At the optPBE-vdW level, iodine replacing selenium (I_Se) (6-fold site) in SrCaMnSe₃ (#63) (1 in 18) (remark: not the ground state) shows a net spin moment of the cell of 29 μB and a largest spin moment on one atom of 4.112 μB.
At the DFT-PBEsol level, Te substituting for I (next to 5 Na and 1 Tl) in Na3TlI4 (Cmmm) (12.5% Te) (remark: doubtful: the moment doesn't fit the electron count, so bands are partly filled on this k-mesh) shows a net spin moment of the cell of 0.594 μB and a largest spin moment on one atom of 0.117 μB.